Simulation summary

At the r2SCAN+rVV10 with HSE06 band edges level, Pm-3m RuAl(110) on Pnma GdAlO3(100) (remark: this method failed a lab check: a barrier's change between two metals on one substrate; 4f levels left out) shows an n-SBH of 2.75 eV and a p-SBH of 4.09 eV.
At the r2SCAN+rVV10 level, C49 ZrSi₂(010)/cubic ErAuSn(110) (remark: this method failed a lab check: work of separation) shows a work of separation (WoS) of 2.52 J m-2.
According to r2SCAN+rVV10 with HSE06 band edges, the cubic CdTe(111)B/rhombohedral Tl₂O(0001) interface has a valence band offset ΔE_v (positive if lower in Tl₂O) of 0.59 eV and a conduction band offset ΔE_c (positive if lower in Tl₂O) of 0.92 eV.
According to r2SCAN+rVV10, hexagonal LaGa₂(10-12)/hexagonal SrIn₂P₂(10-10) has a shortest distance across the interface of 2.42 angstrom and an interfacial dipole of -0.35 eV.
At the r2SCAN with HSE06 band edges level, YGa on 3C-SiC(001) (remark: this method failed its lab check) shows an n-SBH of 0.47 eV and a p-SBH of 1.76 eV.
According to DFT (r2SCAN), crystalline Mo₃VC₄ on top of a-ZrO₂, with 2 interfacial O atoms per nm² (remark: a learned potential made the glass) has a Φ_m of the separated electrode of 5.045 eV and an ideal work of separation with unrelaxed surfaces of 2.758 J m-2.
According to a dielectric-dependent hybrid + spin-orbit coupling, the PbZrO₃/SrSnO₃ heterojunction, coherently strained to (001)-oriented PbZrO₃ (remark: this method failed a lab check: barrier for electrons) has a conduction band offset ΔE_c (positive if lower in PbZrO₃) of -0.959 eV.
According to r2SCAN+rVV10, hexagonal Si₃N₄(11-20)/tetragonal ZnSnAs₂(101) has a work of separation (WoS) of 2.07 J m-2, a shortest distance across the interface of 1.88 angstrom and an interfacial dipole of 0.58 eV.
According to r2SCAN+rVV10 with HSE06 band edges, the tetragonal CdZnTe₂(001) [zincblende (100)]/orthorhombic PtGeSe(010) interface has a valence band offset ΔE_v (positive if lower in PtGeSe) of 0.12 eV and a conduction band offset ΔE_c (positive if lower in PtGeSe) of 0.75 eV.
At the r2SCAN+rVV10 level, fcc Ag(100)/trigonal CaSb₂O₆(10-12) shows a shortest distance across the interface of 2.21 angstrom and an interfacial dipole of -1.03 eV.
According to r2SCAN with HSE06 band edges, an OsO₂/4H-SiC(000-1) Schottky junction (remark: this method failed its lab check) has an n-SBH of 0.68 eV and a p-SBH of 2.45 eV.
At the HSE06 + spin-orbit coupling level, the Si₁₋ₓGeₓ (x = 0.96875)/ZnSe₁₋ₓTeₓ (x = 0.1875) heterojunction, coherently strained to (110)-oriented GaAs (remark: this method failed a lab check: barrier for electrons) shows a conduction band offset ΔE_c (positive if lower in Si₀.₀₃₁₂₅Ge₀.₉₆₈₇₅) of 0.138 eV.
At the r2SCAN+rVV10 with HSE06 band edges level, P42/nmc HfO2(100) on F-43m ErNiSb(110) (remark: 4f levels left out) shows a valence band offset ΔE_v (positive if lower in ErNiSb) of -4.58 eV and a conduction band offset ΔE_c (positive if lower in ErNiSb) of 1.33 eV.
At the r2SCAN+rVV10 level, orthorhombic ScAlN₂(110)/fcc Pd(110) (remark: this method missed its lab check) shows a film-normal component of the film material's bulk static dielectric tensor of 10.3 and a high-frequency relative permittivity ε_∞ of the film's bulk crystal along the interface normal of 5.37.
At the r2SCAN+rVV10 level, a WSeS/MoTe₂ heterobilayer shows an interlayer adhesion energy of 17.35 meV/Å^2, an interlayer distance of 3.641 angstrom and an interfacial dipole of 0.072 eV.
According to r2SCAN+rVV10, orthorhombic HfSi₂(001)/trigonal La₂O₃(01-11) has a shortest distance across the interface of 1.80 angstrom and an interfacial dipole of 2.29 eV.
At the hybrid DFT (HSE06) level, S in place of Si at the interface of TiSi(101) on Si(001) (1.69×10¹⁴ per cm²) (remark: a nearly equal site gives another shift; a lone dopant may differ; an idealized interface; the same calculation in r2SCAN failed its lab check) shows a site energy w.r.t. the main interface site (substitutional, bulk-like Si) of 1.95 eV, a relative energy (Si site in the 3rd Si atomic layer vs. main interface site) of 0.99 eV, an E(Si site, 1st atomic layer of TiSi) − E(main interface site) of -0.02 eV, a substitutional impurity energy on the silicon site in the second atomic plane of TiSi, referenced to the principal interface site of 0.00 eV and an energy at the Si site in bulk TiSi relative to the main interface site of 0.38 eV.
According to r2SCAN+rVV10, Pm-3m SrMg(110) on Pmc21 InGaN2(100) [wurtzite (11-20)] has a shortest distance across the interface of 2.06 angstrom and an interfacial dipole of -1.27 eV.
At the r2SCAN+rVV10 level, Cd(0001)/C(110) (diamond structure) (remark: this method failed its lab check) shows an interfacial cleavage energy of 1.59 J m-2, a work of adhesion W_ad (at most 2γ_metal) of 0.92 J m-2 and a wetting angle of 0 degrees.
According to dielectric-dependent PBE0, amorphous Ta2O5 on InGaAs2 (remark: a learned potential made the glass; this method failed its lab check) has a calculated dielectric film band gap (E_g) of 5.679 eV.
At the a dielectric-dependent hybrid + spin-orbit coupling level, the KTaₓSb₁₋ₓO₃ (x = 0.25)/LaAlₓIn₁₋ₓO₃ (x = 0.25) heterojunction, coherently strained to (001)-oriented LaAl₀.₂₅In₀.₇₅O₃ (remark: this method failed a lab check: barrier for electrons) shows a conduction band offset ΔE_c (positive if lower in KTa₀.₂₅Sb₀.₇₅O₃) of 3.195 eV.
At the hybrid DFT (HSE06) level, indium occupying Ge or Si lattice sites at the interface of Si₀.₇₅Ge₀.₂₅ on (001)-oriented silicon (sheet concentration of 1.69×10¹⁴ atoms/cm²) (remark: the alloy is an ordered stand-in) shows an E_seg (from bulk Si) of -0.19 eV, a ΔE_seg (Si₀.₇₅Ge₀.₂₅ bulk → interface) of 0.04 eV and a partition energy in Si₀.₇₅Ge₀.₂₅ relative to Si of -0.24 eV.
At the r2SCAN+rVV10 with HSE06 band edges level, the orthorhombic MgB₇(001)/rhombohedral SnSb₂Te₄(0001) interface shows a valence band offset ΔE_v (positive if lower in SnSb₂Te₄) of -0.51 eV and a conduction band offset ΔE_c (positive if lower in SnSb₂Te₄) of 1.42 eV.
According to r2SCAN+rVV10, α-MoGe₂(001)/hexagonal PtSn(10-10) has a work of separation (WoS) of 2.24 J m-2, a shortest distance across the interface of 2.41 angstrom and a contact potential difference Φ(MoGe₂) − Φ(PtSn) of -0.24 eV.